* Mo(321) with adsorbed MoOBr4: rev-vdW-DF2 (remark: some starts fell apart, so it may be short-lived) zero-point energy change on adsorption -0.01 eV, net Bader charge on the adsorbate -1.94 e, work function change on adsorption (one adsorbate per 1.11 nm²) 0.76 eV, highest harmonic wavenumber of the adsorbate 464 cm-1
* Si2H6/C54-TiSi2(111) (Si-terminated): rev-vdW-DF2 (remark: some starts fell apart, so it may be short-lived) zero-point energy change on adsorption -0.02 eV, net Bader charge on the adsorbate -0.43 e, work function change on adsorption (one adsorbate per 1.36 nm²) 0.05 eV, highest harmonic wavenumber of the adsorbate 2140 cm-1
* adsorbed SiH3CH3 on Si-terminated NiSi2(111): rev-vdW-DF2 zero-point energy change on adsorption 0.02 eV, net Bader charge on the adsorbate -0.03 e, work function change on adsorption (one adsorbate per 1.15 nm²) -0.05 eV, highest harmonic wavenumber of the adsorbate 3023 cm-1
* Ir(111) with adsorbed Zn(C2H5)Cl: rev-vdW-DF2 (remark: a bond is so stretched that an adsorbate may be little more than its pieces; some starts fell apart, so it may be short-lived) zero-point energy change on adsorption -0.01 eV, net Bader charge on the adsorbate 0.00 e, work function change on adsorption (one adsorbate per 1.03 nm²) -0.21 eV, highest harmonic wavenumber of the adsorbate 3005 cm-1
* BH2Br adsorbed on W(110): rev-vdW-DF2 zero-point energy change on adsorption 0.03 eV, net Bader charge on the adsorbate -0.77 e, work function change on adsorption (one adsorbate per 1.14 nm²) -0.23 eV, highest harmonic wavenumber of the adsorbate 1985 cm-1
* Rh(211) with adsorbed CH4: rev-vdW-DF2 zero-point energy change on adsorption 0.01 eV, net Bader charge on the adsorbate 0.03 e, work function change on adsorption (one adsorbate per 1.07 nm²) -0.41 eV, highest harmonic wavenumber of the adsorbate 3070 cm-1
* SiH3Br adsorbed on Si-terminated ZrSi2(021) (axes c < a < b): rev-vdW-DF2 zero-point energy change on adsorption 0.02 eV, net Bader charge on the adsorbate -0.14 e, work function change on adsorption (one adsorbate per 0.92 nm²) 0.24 eV, highest harmonic wavenumber of the adsorbate 2205 cm-1
* CH4 adsorbed on Ru(10-11): rev-vdW-DF2 zero-point energy change on adsorption 0.01 eV, net Bader charge on the adsorbate 0.00 e, work function change on adsorption (one adsorbate per 0.93 nm²) -0.36 eV, highest harmonic wavenumber of the adsorbate 3065 cm-1
* HN(CH3)2 adsorbed on Si-terminated HfSi(210) (axes b < c < a): rev-vdW-DF2 zero-point energy change on adsorption 0.07 eV, net Bader charge on the adsorbate -0.01 e, work function change on adsorption (one adsorbate per 1.07 nm²) -0.82 eV, highest harmonic wavenumber of the adsorbate 3307 cm-1
* CH3F adsorbed on Mo/Si-terminated tetragonal MoSi2(110): rev-vdW-DF2 zero-point energy change on adsorption 0.03 eV, net Bader charge on the adsorbate -0.03 e, work function change on adsorption (one adsorbate per 1.25 nm²) -0.55 eV, highest harmonic wavenumber of the adsorbate 3067 cm-1
* CH3CH(CH3)NCHCHNC(CH2)CH3 adsorbed on the Ni/Si-terminated NiSi(111) surface: rev-vdW-DF2 zero-point energy change on adsorption 0.07 eV, net Bader charge on the adsorbate -2.39 e, work function change on adsorption (one adsorbate per 1.54 nm²) -0.83 eV, highest harmonic wavenumber of the adsorbate 3115 cm-1
* Hacac adsorbed on Al/Ir-terminated IrAl(110), Hacac: acetylacetone (enol): rev-vdW-DF2 zero-point energy change on adsorption 0.03 eV, net Bader charge on the adsorbate -0.94 e, work function change on adsorption (one adsorbate per 1.02 nm²) -0.83 eV, highest harmonic wavenumber of the adsorbate 3392 cm-1
* HCHO adsorbed on Si-terminated PtSi(011) (axes b < a < c): rev-vdW-DF2 zero-point energy change on adsorption 0.11 eV, net Bader charge on the adsorbate -1.33 e, work function change on adsorption (one adsorbate per 1.58 nm²) -0.13 eV, highest harmonic wavenumber of the adsorbate 3002 cm-1
* CH3CHNCH3 adsorbed on the Al/Sc-terminated Al3Sc(111) surface: rev-vdW-DF2 zero-point energy change on adsorption 0.03 eV, net Bader charge on the adsorbate -1.46 e, work function change on adsorption (one adsorbate per 1.16 nm²) -0.50 eV, highest harmonic wavenumber of the adsorbate 2990 cm-1
* CH3CH(CH3)NCHCHNC(CH2)CH3 adsorbed on the Al/Co-terminated CoAl(110) surface: rev-vdW-DF2 zero-point energy change on adsorption -0.02 eV, net Bader charge on the adsorbate -1.80 e, work function change on adsorption (one adsorbate per 1.6 nm²) -0.80 eV, highest harmonic wavenumber of the adsorbate 3028 cm-1
* adsorbed SiF2 on Si-terminated Mo5Si3(110): rev-vdW-DF2 zero-point energy change on adsorption 0.05 eV, net Bader charge on the adsorbate -0.18 e, work function change on adsorption (one adsorbate per 1.01 nm²) 0.50 eV, highest harmonic wavenumber of the adsorbate 828 cm-1